First-principles data

compound	case	theory	remark	log10 of the rate constant (s⁻¹) for reaction from the adsorbed state at 100 °C	log10 of the rate constant (s⁻¹) for reaction from the adsorbed state at 200 °C	log10 of the rate constant (s⁻¹) for reaction from the adsorbed state at 300 °C	log10 of the rate constant (s⁻¹) for reaction from the adsorbed state at 400 °C
α-cristobalite SiO2(101) with 4.9 single silanols per nm²	reaction O-Al(OH)(OiPr)* + H2O → O-Al(OH)2* + iPrOH (co-reactant's ligand exchange; following O-H* + AlMe2(OiPr) → O-AlMe(OiPr)* + CH4 and then O-AlMe(OiPr)* + H2O → O-Al(OH)(OiPr)* + CH4; the grafted Al is bonded to one O and one OH of the surface), 1.63 nm² cell	transition-state theory on r2SCAN+rVV10	this method missed its lab check on barriers; the products lie above the transition state	10.0	10.6	10.9	11.2